* orthorhombic Mg4NF5 (space group Cmmm, #65): HSE06 calculated band gap 5.53 eV